Ba2CuZn in R3m
functional: PBEsol
mean density of states in a window of roughly ±0.2 eV centred on E<sub>F</sub>: 0.830 states/eV per atom
mean Fermi speed: 3.946 10⁵ m/s
G<sub>VRH</sub>: 6.35 GPa
Young's modulus (Voigt–Reuss–Hill average): 16.76 GPa
c<sub>11</sub>: 33.33 GPa
c<sub>12</sub>: 16.71 GPa

Zn4SSe3 in I-42m, +2% uniaxial strain along [001], other dimensions held
functional: r2SCAN
static dielectric constant κ: 9.5

discandium trisulfide (Sc<sub>2</sub>S<sub>3</sub>) in C2/m
functional: r2SCAN+D3(BJ)
calculated electronic band gap: 1.40 eV
measured: Sc2S3 (Fddd): band gap 2.8 eV

Ba<sub>2</sub>MgF<sub>6</sub> in I4/mmm
functional: HSE06
calculated electronic band gap: 9.00 eV

TiSTe in P3m1
functional: PBEsol
mean density of states in a window of roughly ±0.2 eV centred on E<sub>F</sub>: 0.527 states/eV per atom

Mg<sub>2</sub>Al<sub>2</sub>S<sub>2</sub>Se<sub>3</sub> in P-3m1, [1-100] axis strained by -4.5%, remaining dimensions unchanged
functional: r2SCAN+D3(BJ)
E(ε) − E(0): 15.98 meV/atom
σ<sub>uniaxial</sub> (tensile > 0): -5.355 GPa

ZrHfTiO in Immm
functional: MACE-MPA-0 (machine-learned potential)
polycrystalline transverse sound velocity: 2.329 km s⁻¹
elastic Debye temperature θ<sub>D</sub>: 307.6 K

aluminium sulphide (Al<sub>2</sub>S<sub>3</sub>) in C2/m
functional: r2SCAN
wavenumber of the lowest-lying optical phonon at the Brillouin zone centre (negative if imaginary): 85.36 cm⁻¹
average lattice thermal conductivity at 300 K: 9.475 W m-1 K-1
orientation-averaged phonon thermal conductivity at 300 K for isotopically pure material: 9.526 W m-1 K-1